MoCl(a) → Mo(a) + Cl(a) dissociation step on the Mo(110) facet | harmonic transition-state theory on RPBE//rev-vdW-DF2 | log10 of the rate constant of the forward reaction in s⁻¹ at 200 °C 11.2 | log10 of the rate constant of the forward reaction in s⁻¹ at 300 °C 11.5 | log10 of the rate constant of the forward reaction in s⁻¹ at 400 °C 11.6 | 300 °C reverse rate constant per site at unit coverages, log10(k/s⁻¹) 9.9
reaction H$_{2}$* + O* → OH* + H* on Ru(0001) precovered with 7.9 O per nm², A = 1.02 nm² | harmonic transition-state theory on optB88-vdW//rev-vdW-DF2 (remark: the same calculation in rev-vdW-DF2 missed its lab check on clean surfaces' barriers) | log10 of the site-normalized forward rate constant in s⁻¹ at unit coverages, 200 °C 5.7 | log10 of the site-normalized forward rate constant in s⁻¹ at unit coverages, 300 °C 6.9 | log10 of the site-normalized forward rate constant in s⁻¹ at unit coverages, 400 °C 7.7 | 300 °C reverse rate constant per site at unit coverages, log10(k/s⁻¹) 5.7